DFT results

With r²SCAN, we obtain for MoW2N3 (space group R32, #155) a volume of 10.1 Å3/atom. Calculations on ScHfCu4 (space group P4/mmm, #123) with AM05 yield a volume of 14.6 Å3/atom. Calculations on Sr2ZnTe2F2 (space group P-4m2) with TM yield a volume of 23.5 Å3/atom. With AM05, we obtain for CsTlSe (space group C2/m, #12) a volume of 41.8 Å3/atom.